Sr2ZrVO6 (space group P-1) / r2SCAN+U / net spin moment 0.00 μ_B/atom
YAg5 (space group F-43m) / DFT (r2SCAN) / Y 4d partial density of states at the Fermi level per eV per Y atom 1.33 / Ag 4d partial density of states at the Fermi level per eV per Ag atom 0.075
C7H16N2O4S (space group P-1) / r2SCAN+rVV10 / electron occupation of the 2p subshell per nitrogen atom 3.1 / mean energy of the filled nitrogen 2p states measured from the valence band edge -5.82 eV / electron occupation of the 3p subshell per sulfur atom 1.4 / mean energy of the filled sulfur 3p states measured from the valence band edge -6.97 eV
CrB-type PrGa / DFT (r2SCAN) / Pr 5d partial density of states at the Fermi level per eV per Pr atom 1.08 / Ga 4s partial density of states at the Fermi level per eV per Ga atom 0.011 / Ga 4p partial density of states at the Fermi level per eV per Ga atom 0.46
KAuO2 (space group Pmmm) / DFT (r2SCAN) / size of the O NMR quadrupolar coupling CQ 9.12 MHz / highest nuclear quadrupole resonance frequency of oxygen 2.67 MHz
YAcWO6 (space group P312) / DFT (r2SCAN) / ΔEf -3.22 eV per atom
ThV2O6 (space group C2/m) / r2SCAN+U shifted to the HSE06 gap / refractive index in the long-wavelength limit 2.23 / clamped-ion dielectric permittivity ε(∞) 4.99 / index of refraction at 589 nm 2.34 / Δn (long-wavelength limit) 0.309 / refractive-index anisotropy at 589 nm 0.399 / νd 11
Ni6IrZn3 (space group P21/m) / DFT (r2SCAN) / distance between the nearest nickel and zinc atoms 2.46 Å / distance between the nearest nickel and iridium atoms 2.49 Å / shortest Ni–Ni distance 2.50 Å
YSc(AsO4)2 (space group I-4m2) / DFT (r2SCAN) / modulus of rigidity (G) 66.4 GPa / Young's modulus E 173 GPa / ν 0.30 / density 4.62 g cm⁻³ / bulk modulus 144 GPa / universal elastic anisotropy index 1.5
SrAgSb2 (space group Pnma) / r2SCAN+rVV10 / unscreened Drude plasma energy 2.96 eV / smallest principal Drude plasma energy ħω_p 2.36 eV / lowest plasmon energy 12.66 eV / αs (opaque sample) 52 % / visible light transmittance of a 10 nm film 40 % / width of the photon-energy range with hyperbolic dispersion 0.00 eV
Ba2Pt4ZnGa3 (space group P-4m2) / DFT (r2SCAN) / calculated E_gap with SO coupling 0.00 eV
ordered inverse spinel Li2FeCl4 / r2SCAN+U / net spin moment 0.00 μ_B/atom
Rb3NaPb2F9 (space group P-3m1) / DFT (r2SCAN) / λ_dip (reflectance) 510 nm / reflectance at the dip minimum 3 %
Pt9Cu2Ag (space group P4/mmm) / DFT (r2SCAN) / Pt 5d partial density of states at the Fermi level per eV per Pt atom 0.80 / Cu 3d partial density of states at the Fermi level per eV per Cu atom 0.27 / Ag 4d partial density of states at the Fermi level per eV per Ag atom 0.12
Pb3Cr2(PO4)4 (space group P21/c) / r2SCAN+U / distance to the convex hull 0.0 meV atom⁻¹ / density 5.47 g cm⁻³ / formation energy per atom including spin-orbit coupling -2.294 eV per atom
PbFeIn2O6 (space group R3) / r2SCAN+U / average atomic basin volume of lead from Bader analysis 17.1 Å³ / average atomic basin volume of iron from Bader analysis 8.2 Å³ / average atomic basin volume of indium from Bader analysis 12.0 Å³ / average atomic basin volume of oxygen from Bader analysis 13.1 Å³
TiVAl (space group C2/m) / DFT (r2SCAN) / net spin moment 0.00 μ_B/atom
Sr3NbO6 (space group P21/c) / DFT (r2SCAN) / ħω_p 0.55 eV / vF,rms 0.84 ×10⁵ m/s / product of resistivity and mean free path 160 ×10⁻¹⁶ Ω m² / smallest intraband plasma frequency 0.42 eV / maximum plasma energy ħω_p 0.67 eV / product of resistivity and electron mean free path along the most favourable axis 121 ×10⁻¹⁶ Ω m²
CuAlCr4Te8 (space group F-43m) / r2SCAN+rVV10 / electron effective mass mn* (density of states) 1.5 m₀ / Nc at 300 K 4.7e+19 cm⁻³ / energy difference from the first conduction band to the next with the same spin 0.07 eV / mh* 0.71 m₀ / hole DOS mass mdh 1.2 m₀ / 300 K effective density of valence-band states NV 3.5e+19 cm⁻³
BiSc(PO4)2 (space group P-3m1) / hybrid DFT (HSE06) / calculated Eg^dir 5.24 eV / calculated E_gap with SO coupling 4.24 eV / calculated minimum direct band gap with spin-orbit coupling 4.25 eV
Y4N3 (space group R-3m) / r2SCAN+rVV10 / interband part of Im ε(ω) at a photon energy of 3 eV 2.1 / interband part of Im ε(ω) at a photon energy of 5 eV 4.9
CaNi2Zn4 (space group I4/mmm) / DFT (r2SCAN) / size of the Ni NMR quadrupolar coupling CQ 13.4 MHz / highest nuclear quadrupole resonance frequency of nickel 6.72 MHz / Vzz(Zn) -4.82 ×10²¹ V/m² / η of the EFG at Zn 0.80 / size of the Zn NMR quadrupolar coupling CQ 14.2 MHz / highest nuclear quadrupole resonance frequency of zinc 3.88 MHz
La6AuZn (space group I4/mmm) / DFT (r2SCAN) / ħω_p 3.00 eV / vF,rms 3.71 ×10⁵ m/s / product of resistivity and mean free path 21.8 ×10⁻¹⁶ Ω m² / smallest intraband plasma frequency 1.01 eV / maximum plasma energy ħω_p 3.60 eV / product of resistivity and electron mean free path along the most favourable axis 15.3 ×10⁻¹⁶ Ω m²
NaFe3(CO3)4 (space group R32) / r2SCAN+U / electron occupation of the 3d subshell per iron atom 6.0 / occupied Fe 3d band centre relative to EF -4.94 eV / electron occupation of the 2p subshell per carbon atom 1.4 / occupied C 2p band centre relative to EF -7.88 eV / electron occupation of the 2p subshell per oxygen atom 4.9 / occupied O 2p band centre relative to EF -5.07 eV
TiV2Au (space group Ama2) / DFT (r2SCAN) / cell volume per atom 15.2 A^3/atom
MgPd6In (space group P-6m2) / DFT (r2SCAN) / unscreened Drude plasma energy 4.21 eV / smallest principal Drude plasma energy ħω_p 4.16 eV / −ε′/ε″ (633 nm) 0.40 / αs (opaque sample) 36 % / visible light transmittance of a 10 nm film 25 % / width of the photon-energy range with hyperbolic dispersion 0.00 eV
PdAg3 (space group Pmmn) / DFT (r2SCAN) / ħω_p 6.93 eV / vF,rms 10.9 ×10⁵ m/s / product of resistivity and mean free path 11.6 ×10⁻¹⁶ Ω m² / smallest intraband plasma frequency 6.82 eV / maximum plasma energy ħω_p 6.99 eV / product of resistivity and electron mean free path along the most favourable axis 11.4 ×10⁻¹⁶ Ω m²
Hf2V3Ge4 (space group P21/c) / DFT (r2SCAN) / electron occupation of the 5d subshell per hafnium atom 3.2 / occupied Hf 5d band centre relative to EF -3.03 eV / electron occupation of the 3d subshell per vanadium atom 4.0 / occupied V 3d band centre relative to EF -2.04 eV / electron occupation of the 4s subshell per germanium atom 1.3 / occupied Ge 4s band centre relative to EF -9.86 eV
Ca2MnAl2Si3O13 (space group P21/m) / r2SCAN+U / mean Bader charge on calcium atoms 1.64 e / mean Bader charge on manganese atoms 2.08 e / mean Bader charge on aluminum atoms 2.59 e / mean Bader charge on silicon atoms 3.32 e / mean Bader charge on oxygen atoms -1.58 e
MgAu4In (space group Cmmm) / DFT (r2SCAN) / unscreened Drude plasma energy 7.83 eV / smallest principal Drude plasma energy ħω_p 7.60 eV / −ε′/ε″ (633 nm) 1.8 / αs (opaque sample) 22 % / visible light transmittance of a 10 nm film 35 % / width of the photon-energy range with hyperbolic dispersion 0.00 eV
LaNi2Al10 (space group Cmcm) / DFT (r2SCAN) / electron occupation of the 5d subshell per lanthanum atom 2.7 / occupied La 5d band centre relative to EF -3.02 eV / electron occupation of the 4f subshell per lanthanum atom 0.2 / occupied La 4f band centre relative to EF -1.53 eV / electron occupation of the 3d subshell per nickel atom 8.9 / occupied Ni 3d band centre relative to EF -2.71 eV
Ba3GaSb (space group C2/m), 121Sb Mössbauer spectrum / r2SCAN+rVV10 / antimony isomer shift referenced to InSb 1.04 mm/s / eQV_zz(Sb) -1.71 mm/s / Vzz(Sb) 3.90 ×10²¹ V/m² / η of the EFG at Sb 0.25